DFT results

According to DFT (LDA), a neutral oxygen vacancy (next to 3 Ga) in Ga$_{3}$O$_{6}$Sc (space group No. 8) (30-atom cell, μ$_{i}$ = μ$_{i}$(pure element)) (remark: doubtful: it includes the strain energy of another functional's geometry) has a defect formation energy of 4.75 eV.
According to PBE+D3, a neutral oxygen vacancy in body-centered tetragonal zinc oxide (biaxially strained by +3% in the (001) plane, supercell of 32 atoms, oxygen-rich) (remark: doubtful: it includes the strain energy of another functional's geometry) has a defect formation energy of 3.67 eV.
According to DFT-PBE, a neutral Al-on-As antisite in zinc-blende AlAs (space group F-43m) (54-atom cell, As-rich) (remark: doubtful) has a defect formation energy of 4.48 eV.
At the DFT-r2SCAN level, neutral antisite sulfur on the lead sublattice in galena (lead sulfide) (space group No. 225) (32-atom supercell, Pb-rich conditions) (remark: doubtful: it includes the strain energy of another functional's geometry) shows a defect formation energy of 4.51 eV.
At the WC level, a neutral tellurium self-interstitial in Ge$_{2}$SeSnTe$_{2}$ (space group No. 156) (24-atom cell, μ$_{i}$ = μ$_{i}$(pure element)) (remark: doubtful: it includes the strain energy of another functional's geometry) shows a defect formation energy of 3.19 eV.
According to PET-MAD-S 1.6 (machine-learned potential), neutral antisite tin on the selenium sublattice in Pt$_{2}$Se$_{6}$Sn (space group No. 148) (36-atom cell, μ$_{i}$ = μ$_{i}$(pure element)) (remark: doubtful: it includes the strain energy of another functional's geometry) has a defect formation energy of 0.63 eV.
At the DFT-PBEsol level, a neutral oxygen vacancy (site 1 of 4) in ordered Hf$_{0.75}$Zr$_{0.25}$O$_{2}$ (space group No. 115) (48-atom cell, μ$_{i}$ = μ$_{i}$(pure element)) shows a defect formation energy of 6.04 eV.
At the PBE+D3(BJ) level, a neutral Mo vacancy (site 1 of 2) in TaMo3S8 (space group P-6m2) (36-atom cell, from the pure elements) shows a defect formation energy of 6.93 eV.
At the DFT-PBEsol level, a neutral germanium vacancy (site 2 of 3) in CGe$_{3}$Si$_{3}$Sn (space group No. 156) (32-atom cell, μ$_{i}$ = μ$_{i}$(pure element)) shows a defect formation energy of 2.70 eV.
At the DFT-PBE level, neutral antisite niobium on the tantalum sublattice in MgNbO$_{6}$Ta (space group No. 102) (36-atom cell, μ$_{i}$ = μ$_{i}$(pure element)) shows a defect formation energy of 0.50 eV.
At the DFT-PBEsol level, a neutral aluminum self-interstitial in Al$_{3}$As$_{2}$Sb (space group No. 156) (24-atom cell, μ$_{i}$ = μ$_{i}$(pure element)) shows a defect formation energy of 2.31 eV.
According to r2SCAN+D3(BJ)-ATM+SOC, a neutral gold self-interstitial in AuKS (space group No. 63) (24-atom cell, μ$_{i}$ = μ$_{i}$(pure element)) (remark: doubtful: it includes the strain energy of another functional's geometry) has a defect formation energy of 2.48 eV.
At the PET-MAD-S 1.6 (machine-learned potential) level, a neutral gallium vacancy in CuAu-I-type GaAs$_{0.5}$Sb$_{0.5}$ (32-atom cell, μ$_{i}$ = μ$_{i}$(pure element)) shows a defect formation energy of 2.45 eV.
According to SevenNet-l3i5 (machine-learned potential), neutral antisite arsenic on the indium sublattice in ordered In$_{0.5}$Ga$_{0.5}$As$_{0.5}$Sb$_{0.5}$ (space group No. 160) (28-atom cell, μ$_{i}$ = μ$_{i}$(pure element)) has a defect formation energy of 1.09 eV.
According to SevenNet-l3i5 (machine-learned potential), the neutral hydrogen interstitial in graphite (carbon) (space group No. 194) (36-atom cell, μ$_{i}$ = μ$_{i}$(pure element)) (remark: doubtful: it includes the strain energy of another functional's geometry) has a defect formation energy of 1.08 eV.
According to DFT-PBE, a neutral hafnium vacancy (site 3 of 4) in Hf$_{2}$MgZr (space group No. 25) (24-atom cell, μ$_{i}$ = μ$_{i}$(pure element)) (remark: doubtful: it includes the strain energy of another functional's geometry) has a defect formation energy of 2.19 eV.